With r2SCAN, we obtain for HfRuAl$_2$ (F$\bar{4}$3m, no. 216) a shear modulus (Hill average) of 41.70 GPa, a Young's modulus (Hill average) of 115.6 GPa, an elastic constant C11 of 177.5 GPa, an elastic constant C12 of 164.0 GPa and an elastic constant C44 of 108.9 GPa.
Calculations on KNa$_2$Bi (Fm$\bar{3}$m, no. 225) (on the lattice of KNa2Sb) with PET-OMat-S (machine-learned potential) yield a shear modulus (Hill average) of 12.26 GPa, a Young's modulus (Hill average) of 30.66 GPa, an elastic constant C11 of 30.96 GPa, an elastic constant C12 of 15.22 GPa, an elastic constant C44 of 16.51 GPa and a Poisson's ratio (Hill average) of 0.250.
Calculations on PbZnSeTe (Cc, no. 9) with PET-OMAD-S (machine-learned potential) yield a shear modulus (Hill average) of 13.25 GPa, a Young's modulus (Hill average) of 35.08 GPa, a Poisson's ratio (Hill average) of 0.324, a longitudinal speed of sound in a polycrystal of 2.686 km/s, a transverse speed of sound in a polycrystal of 1.371 km/s and an elastic Debye temperature of 150.2 K.
With PET-OMat-S (machine-learned potential), we obtain for LiCdPSe$_4$ (I$\bar{4}$, no. 82) a shear modulus (Hill average) of 4.57 GPa, a Young's modulus (Hill average) of 12.77 GPa, an elastic constant C11 of 29.25 GPa, an elastic constant C12 of 12.88 GPa, an elastic constant C13 of 18.34 GPa and an elastic constant C33 of 26.30 GPa.
Calculations on Rb$_2$SCl$_6$ (Fm$\bar{3}$m, no. 225) with PET-MAD-S 1.6 (machine-learned potential) yield a shear modulus (Hill average) of 8.80 GPa, a Young's modulus (Hill average) of 22.03 GPa, an elastic constant C11 of 22.93 GPa, an elastic constant C12 of 10.67 GPa, an elastic constant C44 of 11.21 GPa and a Poisson's ratio (Hill average) of 0.251.
Calculations on LuSc$_2$F$_9$ (R$\bar{3}$, no. 148) with PET-MAD-S 1.6 (machine-learned potential) yield a shear modulus (Hill average) of 42.95 GPa, a Young's modulus (Hill average) of 110.9 GPa, a highest zone-centre vibration of the computed cell of 577.9 cm⁻¹, a Poisson's ratio (Hill average) of 0.291, a longitudinal speed of sound in a polycrystal of 5.515 km/s and a transverse speed of sound in a polycrystal of 2.994 km/s.
Calculations on LiZnSeCl (R3m, no. 160) with PBEsol yield a shear modulus (Hill average) of 15.18 GPa, a Young's modulus (Hill average) of 40.26 GPa, an elastic constant C11 of 78.12 GPa, an elastic constant C12 of 34.62 GPa and an elastic constant C13 of 20.87 GPa.
With PET-MAD-S 1.6 (machine-learned potential), we obtain for MgZnRb$_2$F$_6$ (Fm$\bar{3}$m, no. 225) a shear modulus (Hill average) of 44.60 GPa, a Young's modulus (Hill average) of 112.0 GPa, an elastic constant C11 of 128.9 GPa, an elastic constant C12 of 49.94 GPa, an elastic constant C44 of 48.39 GPa and a Poisson's ratio (Hill average) of 0.255.
With PET-MAD-S 1.6 (machine-learned potential), we obtain for Ga$_2$Al$_2$PSb$_3$ (R3m, no. 160) a shear modulus (Hill average) of 30.78 GPa, a Young's modulus (Hill average) of 77.60 GPa, an elastic constant C11 of 96.95 GPa, an elastic constant C12 of 33.16 GPa, an elastic constant C13 of 27.95 GPa and an elastic constant C33 of 114.7 GPa.
Calculations on NbW$_2$Si$_6$ (C222, no. 21) with PET-OMat-S (machine-learned potential) yield a shear modulus (Hill average) of 134.0 GPa, a Young's modulus (Hill average) of 328.9 GPa, a Poisson's ratio (Hill average) of 0.228, a longitudinal speed of sound in a polycrystal of 6.766 km/s, a transverse speed of sound in a polycrystal of 4.017 km/s and an elastic Debye temperature of 549.8 K.
With MACE-MPA-0 (machine-learned potential), we obtain for In$_5$Zn (Cmmm, no. 65) (remark: doubtful: it relaxed to a cell whose proportions differ from the given one's by over 8%) a shear modulus (Hill average) of 3.71 GPa, a Young's modulus (Hill average) of 10.75 GPa, a Poisson's ratio (Hill average) of 0.449, a longitudinal speed of sound in a polycrystal of 2.393 km/s, a transverse speed of sound in a polycrystal of 0.729 km/s and an elastic Debye temperature of 84.17 K.
With HSE06, we obtain for Ti$_3$Zn (Pm$\bar{3}$n, no. 223) a shear modulus (Hill average) of 76.98 GPa, a Young's modulus (Hill average) of 190.6 GPa, an elastic constant C11 of 244.0 GPa, an elastic constant C12 of 59.78 GPa, an elastic constant C44 of 68.28 GPa and a Poisson's ratio (Hill average) of 0.238.